rev-vdW-DF2 predicts that CH3C(C)CH2 adsorbed on W(110) has a smallest bond length between C of the adsorbate and W of the surface of 2.09 Å, a smallest bond length between H of the adsorbate and W of the surface of 2.03 Å, a longest C-C bond length in the adsorbate of 1.50 Å and a longest C–H bond in the adsorbed species of 1.16 Å.